HSE06 on r2SCAN+rVV10 geometries gives cerium-doped o-HfO<sub>2</sub> (Pbcn), dopant content 6.25% of cation sites (Hf<sub>30</sub>Ce<sub>2</sub>O<sub>64</sub> SQS supercell, one configuration, matched to the polar phase's (111) plane at +2% biaxial strain, own lowest-energy orientation) (remark: not checked against measurements) a calculated band gap E<sub>g</sub> (counting any defect levels) of 4.05 eV.

HSE06 on r2SCAN+rVV10 geometries gives wurtzite GaN with Ca on 33.3% of the cation sites and Ta on 16.7% of the cation sites (stress-free, one quasi-random Ga24Ca16Ta8N48 cell) (remark: this method missed its lab check) a calculated band gap E<sub>g</sub> (counting any defect levels) of 2.05 eV.